Simulation summary

Q: What does HSE give for LiBe$_2$InTe$_4$ in I$\bar{4}$2m?
A: The cell volume per atom is 27.0 Å³ per atom.

Task: estimate the r²SCAN result for Cs$_3$In$_2$As$_3$ in Cmme.
Answer: cell volume per atom 40.1 Å³ per atom